At the transition-state theory on rev-vdW-DF2//r2SCAN+rVV10 level, the reaction Mo(NtBu)2(NMe2)2 → Mo(NtBu)(NMe2)2* + NtBu* (Mo(NtBu)2(NMe2)2 = bis(tert-butylimido)bis(dimethylamido)molybdenum) at a full inhibitor layer of acetylacetone (enol) (bound by Hacac → C5H7O2* + ½ H2; 2.7 per nm²), less one molecule per cell, on clean W(110) surface (1.48 nm² periodic slab, gas held at 10 Pa) (remark: not checked against measurements; the inhibitors move aside, over an unknown barrier; the product can fall back, so it assumes a further step that takes 1 s; with estimated vibrations) shows a log10(net TOF / s⁻¹) at 150 °C, without competing reactions of -23.5, a log10(net TOF / s⁻¹) at 250 °C, without competing reactions of -22.8 and a log10(net TOF / s⁻¹) at 350 °C, without competing reactions of -22.3.

At the transition-state theory on HSE06-D3(BJ)//r2SCAN+rVV10 level, the reaction O-H* + Hf(MeCp)2Me(OMe) → O-Hf(MeCp)2(OMe)* + CH4 (Hf(MeCp)2Me(OMe) = methoxo(methyl)bis(methylcyclopentadienyl)hafnium) on amorphous TiO<sub>2</sub> surface bearing 4.1 OH groups per nm² (1.46 nm² periodic slab, gas held at 10 Pa) (remark: r2SCAN+rVV10 missed its lab check on sticking probabilities; one patch of a glass that a learned potential made) shows a log10(net TOF / s⁻¹) at 150 °C, without competing reactions of 4.1, a log10(net TOF / s⁻¹) at 250 °C, without competing reactions of 4.1, a log10(net TOF / s⁻¹) at 350 °C, without competing reactions of 4.0 and a log10(net TOF / s⁻¹) at 450 °C, without competing reactions of 3.7.

At the transition-state theory on rev-vdW-DF2//r2SCAN+rVV10 level, the reaction O-H* + HfCl4 → O-HfCl3* + HCl at a full inhibitor layer of acetylacetone (enol) (bound by Hacac + OH* → C5H7O2* + H2O; 3.1 per nm²) on amorphous Ta2O5 with 4.7 OH per nm² (1.27 nm² cell, gas at 10 Pa) (remark: not checked against measurements; one patch of a glass that a learned potential made; the slab has a lower form; with estimated vibrations) shows a log10(net TOF / s⁻¹) at 150 °C, without competing reactions of 4.1, a log10(net TOF / s⁻¹) at 250 °C, without competing reactions of 4.1 and a log10(net TOF / s⁻¹) at 350 °C, without competing reactions of 4.1.

According to transition-state theory on r2SCAN+rVV10, the reaction Ru(EtCp)2 → C14H17Ru* + H* (by C-H scission, on the surface's metal atoms; Ru(EtCp)2 = bis(ethylcyclopentadienyl)ruthenium) at a full inhibitor layer of hexamethyldisilazane (bound by SiMe3(NHSiMe3) → Si2C6H18N* + ½ H2; 1.7 per nm²) on clean (100)-oriented TiN surface (1.78 nm² periodic slab, gas held at 10 Pa) (remark: not checked against measurements; assumes that the H is carried off; its electronic state is in doubt; with estimated vibrations) has a log10(net TOF / s⁻¹) at 150 °C, without competing reactions of -15.6, a log10(net TOF / s⁻¹) at 250 °C, without competing reactions of -12.8 and a log10(net TOF / s⁻¹) at 350 °C, without competing reactions of -10.8.

At the transition-state theory on ωB97M-V//r2SCAN+rVV10 level, the reaction O-H* + Ru(tmm)(CO)3 → O-Ru(CO)3(tmm·H)* (Ru(tmm)(CO)3 = tricarbonyl(trimethylenemethane)ruthenium) at a full inhibitor layer of aniline (bound by aniline → C6H6N* + H*; 1.4 per nm²) on dried a-SiO<sub>2</sub> with strained, exposed Si sites and 1.4 free OH/nm² (1.45 nm² periodic slab, gas held at 10 Pa) (remark: not checked against measurements; a higher saddle may lie on the way; an unconfirmed saddle; one patch of a glass that a learned potential made; the product can fall back, so it assumes a further step that takes 1 s; the slab has a lower form; with estimated vibrations) shows a log10(net TOF / s⁻¹) at 150 °C, without competing reactions of -9.7, a log10(net TOF / s⁻¹) at 250 °C, without competing reactions of -8.2 and a log10(net TOF / s⁻¹) at 350 °C, without competing reactions of -8.5.

According to transition-state theory on optB88-vdW//r2SCAN+rVV10, the reaction Zr(NMe2)4 → C8H23N4Zr* + H* (by C-H scission; Zr(NMe2)4 = tetrakis(dimethylamido)zirconium) at a full inhibitor layer of acetic acid (bound by AcOH → C2H3O2* + ½ H2; 6.7 per nm²) on clean Cu(111) surface (1.48 nm² periodic slab, gas held at 10 Pa) (remark: not checked against measurements; an unconfirmed saddle; assumes that the H is carried off; the inhibitors move aside, over an unknown barrier; with estimated vibrations) has a log10(net TOF / s⁻¹) at 150 °C, without competing reactions of -9.1, a log10(net TOF / s⁻¹) at 250 °C, without competing reactions of -8.2 and a log10(net TOF / s⁻¹) at 350 °C, without competing reactions of -7.6.

According to transition-state theory on r2SCAN+rVV10, the reaction RuO3(OH)* + H2 → RuHO3* + H2O on hydroxylated monoclinic ZrO2(-111), with 4.5 bridging OH per nm², carrying the product of O-H* + RuO4 → O-RuO3(OH)* (1.33 nm² cell, gas at 10 Pa) (remark: not checked against measurements; with estimated vibrations) has a log10(net TOF / s⁻¹) at 150 °C, without competing reactions of -10.8, a log10(net TOF / s⁻¹) at 250 °C, without competing reactions of -8.2, a log10(net TOF / s⁻¹) at 350 °C, without competing reactions of -6.4 and a log10(net TOF / s⁻¹) at 450 °C, without competing reactions of -5.1.

At the transition-state theory on HSE06-D3(BJ)//r2SCAN+rVV10 level, the reaction O-[C4H12NSi]* + Hf(NMe2)4 → O-Hf(NMe2)3* + [C4H12NSi]NMe2 (Hf(NMe2)4 = tetrakis(dimethylamido)hafnium) at a full inhibitor layer of bis(dimethylamino)dimethylsilane (bound by SiMe2(NMe2)2 + H* → SiC4H12N* + C2H7N; 1.7 per nm²), less one molecule per cell, on amorphous HfO2 with 6.7 OH per nm² (1.19 nm² cell, gas at 10 Pa) (remark: not checked against measurements; from a constrained structure, not a true saddle; one patch of a glass that a learned potential made; other bonds change too; the separated products may be too high; with estimated vibrations) shows a log10(net TOF / s⁻¹) at 150 °C, without competing reactions of -10.7, a log10(net TOF / s⁻¹) at 250 °C, without competing reactions of -7.4 and a log10(net TOF / s⁻¹) at 350 °C, without competing reactions of -7.0.